Simulation summary

- CuAu-ordered InCuS2 (space group No. 115), ruthenium-on-indium substitution (Ru_In), 1 in 8: optB86b-vdW net spin magnetic moment per cell 0.926 μB, maximum atom-resolved spin moment 0.514 μB
- tetragonal Zn2CdSSe2 (space group No. 119), phosphorus-on-selenium substitution (P_Se), 1 in 10: r2SCAN net spin magnetic moment per cell 1 μB, maximum atom-resolved spin moment 0.316 μB
- rhombohedral PtBi2NiO6 (space group No. 146), neutral vacancy on the oxygen sublattice (V_O) (2-fold site), 30-atom cell: r²SCAN+rVV10 net spin magnetic moment per cell 6 μB, maximum atom-resolved spin moment 1.633 μB
- triclinic ordered Ga0.6Al0.4P0.2As0.8 (space group No. 1), neutral aluminum antisite on the arsenic site (Al_As) (site 4 of 4), 30-atom cell: PBEsol+D3(BJ) (remark: doubtful) net spin magnetic moment per cell 0.000 μB
- rhombohedral MgTe (space group No. 166), neutral fluorine in an interstitial position (F_i), 28-atom cell: LDA (remark: doubtful) net spin magnetic moment per cell 0.000 μB, maximum atom-resolved spin moment 0.000 μB
- In3Ga5N8 (space group Pm), neutral N interstitial, 32-atom cell: PBEsol net spin magnetic moment per cell 0.997 μB, maximum atom-resolved spin moment 0.235 μB
- wolframite-type MoMgO4, scandium-on-magnesium substitution (Sc_Mg), 1 in 4: LDA net spin magnetic moment per cell 0.964 μB, maximum atom-resolved spin moment 0.322 μB
- ramsdellite TiO2 (space group No. 62), lutetium-on-titanium substitution (Lu_Ti), 1 in 8: GAM net spin magnetic moment per cell 0.999 μB, maximum atom-resolved spin moment 0.576 μB
- tetragonal WV2HfO10 (space group No. 75), neutral vacancy on the vanadium sublattice (v_V), 28-atom cell: r2SCAN net spin magnetic moment per cell 1 μB, maximum atom-resolved spin moment 0.192 μB
- monoclinic CsClF2 (space group No. 12), selenium-on-chlorine substitution (Se_Cl), 1 in 8: r2SCAN net spin magnetic moment per cell 1 μB, maximum atom-resolved spin moment 0.347 μB
- cubic CdSe (space group No. 225), erbium-on-cadmium substitution (Er_Cd), 1 in 16: HSE06 net spin magnetic moment per cell 2.75 μB, maximum atom-resolved spin moment 2.708 μB
- monoclinic CuLaO3 (space group No. 14), neutral vacancy on the lanthanum sublattice (V_La), 40-atom cell: PBEsol net spin magnetic moment per cell 3 μB, maximum atom-resolved spin moment 0.423 μB
- AlAsSe3 (space group C2/m), neutral Al vacancy, 30-atom cell: r²SCAN+D3(BJ) net spin magnetic moment per cell 1 μB, maximum atom-resolved spin moment 0.241 μB
- kesterite Cu2ZnGeS4 (space group I-4), Rh substituting for Cu (site 1 of 2), 1 in 10: r²SCAN+D3(BJ) net spin magnetic moment per cell 2 μB, maximum atom-resolved spin moment 1.135 μB
- hexagonal ordered W0.25Mo0.75Se2 (space group No. 187), antimony-on-tungsten substitution (Sb_W), 1 in 4: M06-SX net spin magnetic moment per cell 1 μB, maximum atom-resolved spin moment 0.255 μB
- rhombohedral AlRuBa2O6 (space group No. 166), neutral ruthenium antisite on the aluminum site (Ru_Al) (site 1 of 2), 40-atom cell: r²SCAN+D3(BJ) (remark: not the ground state; doubtful: the moment doesn't fit the electron count, so bands are partly filled on this k-mesh) net spin magnetic moment per cell 12.78 μB, maximum atom-resolved spin moment 1.700 μB
- HgZn2S2Te (space group P3m1), Sb substituting for Te (next to 4 Zn), 1 in 8: PBEsol0 (remark: doubtful: the run may have ended in a false, metastable or unconverged electronic or spin state) net spin magnetic moment per cell 0.000 μB, maximum atom-resolved spin moment 0.106 μB
- tetragonal CuAuMg4 (space group No. 97), manganese-on-copper substitution (Mn_Cu), 1 in 4: HSE12 (remark: doubtful) net spin magnetic moment per cell 4.046 μB
- chalcopyrite ZnSiAs2, niobium-on-zinc substitution (Nb_Zn), 1 in 10: optB86b-vdW net spin magnetic moment per cell 0.999 μB, maximum atom-resolved spin moment 0.582 μB
- trigonal PbThI6 (space group No. 163), tellurium-on-iodine substitution (Te_I), 1 in 24: r2SCAN net spin magnetic moment per cell 1 μB, maximum atom-resolved spin moment 0.579 μB
- PbFCl-type BaFI, neutral vacancy on the iodine sublattice (V_I), 24-atom cell: HSE06@PBE (remark: doubtful) net spin magnetic moment per cell 1 μB
- orthorhombic CoHfSr4O8 (space group No. 65), neutral oxygen self-interstitial (O_i), 28-atom cell: r2SCAN net spin magnetic moment per cell 2 μB, maximum atom-resolved spin moment 0.848 μB
- monoclinic Al2InSc4N7 (space group No. 8), neutral vacancy on the scandium sublattice (V_Sc) (site 4 of 4), 42-atom cell: WC (remark: doubtful) net spin magnetic moment per cell 0.913 μB
- Na2AcYS4 (space group P2/m), As substituting for S (next to 2 Ac, 3 Na and 1 Y), 1 in 16: vdW-DF2 net spin magnetic moment per cell 1.002 μB
- monoclinic MnLaF5 (space group No. 15), neutral vacancy on the fluorine sublattice (V_F) (next to 1 La and 1 Mn), 28-atom cell: LDA (remark: not the ground state; doubtful: the run may have ended in a false, metastable or unconverged electronic or spin state) net spin magnetic moment per cell 19 μB
- InGa6AlN8 (space group P3m1), neutral Ga vacancy (site 1 of 6), 48-atom cell: PBEsol (remark: doubtful: the moment doesn't fit the electron count, so bands are partly filled on this k-mesh) net spin magnetic moment per cell 2.36 μB, maximum atom-resolved spin moment 0.570 μB
- tetragonal InMg2NaSe4 (space group No. 121), lead-on-indium substitution (Pb_In), 1 in 5: WC net spin magnetic moment per cell 0.991 μB, maximum atom-resolved spin moment 0.176 μB
- Si2CN4 (space group Aea2), Ni substituting for Si, 25% Ni: r²SCAN+rVV10 net spin magnetic moment per cell 4 μB, maximum atom-resolved spin moment 1.847 μB
- monoclinic ordered In0.25Al0.75N (space group No. 6), carbon-on-nitrogen substitution (C_N) (site 2 of 8), 1 in 16: r²SCAN+D4 net spin magnetic moment per cell 1 μB, maximum atom-resolved spin moment 0.449 μB
- tetragonal rutile VO2, lanthanum-on-vanadium substitution (La_V), 1 in 8: HISS net spin magnetic moment per cell 6 μB, maximum atom-resolved spin moment 1.653 μB
- tetragonal VFr2OF5 (space group No. 107), nitrogen-on-oxygen substitution (N_O), 1 in 4: r2SCAN net spin magnetic moment per cell 1 μB
- monoclinic AsS2 (space group No. 4), gallium-on-sulfur substitution (Ga_S) (site 3 of 8), 1 in 16: LDA net spin magnetic moment per cell 0.969 μB, maximum atom-resolved spin moment 0.078 μB